Computed values

SrCaFe<sub>2</sub>O<sub>4</sub> (I-42m) by r2SCAN+U+rVV10 => ρ<sub>calc</sub> 4.78 g/cm^3, energy relative to competing phases 38 meV atom⁻¹
Al<sub>4</sub>V<sub>2</sub>O<sub>11</sub> (P321) by r2SCAN+rVV10 => ρ<sub>calc</sub> 3.48 g/cm^3, cohesive energy per atom 6.24 eV atom⁻¹
Cu<sub>2</sub>CrSnS<sub>4</sub> (I-42m) by DFT (r2SCAN) => formation energy per atom -0.48 eV atom⁻¹
SrCo<sub>2</sub>ThO<sub>6</sub> (P1) by r2SCANh => formation energy per atom -2.53 eV atom⁻¹
Ca<sub>2</sub>CuZn<sub>2</sub>P<sub>3</sub> (P6<sub>3</sub>/mmc) by HSEsol => calculated minimum direct band gap 1.25 eV, ρ<sub>calc</sub> 4.14 g/cm^3, energy relative to competing phases -1 meV atom⁻¹
Rb<sub>2</sub>BeMnO<sub>4</sub> (C2) by DFT (PBE) => calculated minimum direct band gap 0.26 eV
CrGeO<sub>4</sub> (I4<sub>1</sub>/a) by r2SCAN+U => ρ<sub>calc</sub> 5.56 g/cm^3
Cd<sub>2</sub>AlPN<sub>4</sub> (P-42m) by r2SCANh => magnetization M 0.00 Bohr magnetons per atom
LuPd2Zn (Fm-3m) by DFT (PBE) => bulk modulus 110 GPa
LuV2Ga4 (I4/mmm) by DFT (r2SCAN) => average volume per atom 16.1 Å^3/atom
γ-P3N5 (Imm2) by DFT (PBE) => calculated minimum direct band gap 3.22 eV
Li4Si3O8 (I-4) by DFT (r2SCAN) => average volume per atom 10.1 Å^3/atom